DFT results

Formula	Symmetry	System	Functional	Volume [Å3/atom]
YSc2InN4	#119	+0.75% (001) biaxial strain	PBEsol	12.5